compound  symmetry  system  method  remark  result
intermetallic TiPd7  #187  -  vdW-DF2  -  density of states within about 0.2 eV of the Fermi level 0.945 states/eV per atom
calcium nickel silicide (CaNiSi2)  #194  +1% [0001] uniaxial strain  PET-OMAD-S (machine-learned potential)  -  volume 17.0 Å³/atom
yttrium gallium aluminum nitride (Y2GaAlN4)  #12  -  PBEsol  -  theoretical band gap 1.00 eV
SO3  #14  under biaxial strain of +1% in the (001) plane  r2SCAN+D3(BJ)  -  median energy of the optical transitions 11.59 eV; energy relative to the unstrained cell 0.000 meV/atom; mean in-plane stress, positive in tension 0.527 GPa
C4H6Cl10Si4  #2  external pressure of 4 GPa  r2SCAN+D3(BJ)  -  lowest optical phonon at the zone centre (negative if imaginary) 70.89 cm⁻¹
Zr4O2SbS  #187  -  SevenNet-l3i5 (machine-learned potential)  doubtful: it relaxed to a cell whose proportions differ from the given one's by over 8%  bulk modulus 166 GPa
intermetallic FeRh2Al3  #123  +1.8% shear deformation between [100] and [001]  rSCAN  -  density of states within about 0.2 eV of the Fermi level 0.362 states/eV per atom
tantalum tin sulfide (TaSn3S8)  #164  -  rev-vdW-DF2  -  density of states within about 0.4 eV of the Fermi level 0.198 states/eV per atom